Compound	Symmetry	System	Theory	Remark	Formation energy [eV]
Ru₃CoAl₄	P4/mmm, #123	neutral missing ruthenium atom (v_Ru) (8-fold site), pure-element reservoirs, 32-atom supercell	DFT (r2SCAN)	-	1.45
Sc₃PtZn₃Si₂	P31m, #157	neutral xenon interstitial (Xeᵢ), pure-element reservoirs, 27-atom supercell	optB88-vdW	doubtful: it includes the strain energy of another functional's geometry	10.11
Hf₃Zr₃ZnBi₂	P31m, #157	neutral antisite bismuth on the zirconium sublattice (Bi_Zr), pure-element reservoirs, 27-atom supercell	r2SCAN+SOC	doubtful: it includes the strain energy of another functional's geometry	2.46
RuAgO₃	Pmmm, #47	neutral missing silver atom (v_Ag), pure-element reservoirs, 30-atom supercell	hybrid DFT (HSE06)	doubtful: it includes the strain energy of another functional's geometry	0.83